Calculated properties

LAK + Landauer transport predicts that fcc Cu asymmetric Σ75 grain boundary (3 -4 0)/(2 -11 10) (52.2°) with interstitial C (site ranked 37 of 70 from the most stable by a learned potential, 1.04 solute atoms per nm²) (remark: the same calculation in r2SCAN missed its lab check on pure metals' clean boundaries; may depend on the cell's size; may not be converged) has a ΔRA relative to the clean boundary of 0.085 fΩ m², a resistance–area product (RA) of 0.287 fΩ m², a mean reflection coefficient for electrons of 25.1 % and a Landauer G/A of 0.8740 ×10¹⁵ S/m². LAK + Landauer transport gives Ag substituting for Al at the Σ3 (112)[1-10] symmetric tilt grain boundary in CsCl-type NiAl (2.49 solute atoms per nm²) (remark: the same calculation in r2SCAN missed its lab check on pure metals' clean boundaries; may not be converged) a ΔRA relative to the clean boundary of 0.045 fΩ m², a resistance–area product (RA) of 0.351 fΩ m², a mean reflection coefficient for electrons of 26.8 % and a Landauer G/A of 0.7649 ×10¹⁵ S/m².